Simulation summary

rev-vdW-DF2 run on amorphous SiO2 with 4.1 OH per nm², band of the Si-O stretch of OH bonded to Hf and Si (one mode per cell) at the reacting site before the step O-H* + O-HfBr3* → (O)2HfBr2* + HBr (earlier: HfBr4 binds at O-H and loses Br as HBr), 1.5 nm² cell (remark: one small patch, and a learned potential made the glass) finished: average length of the stretching bonds = 1.688 angstrom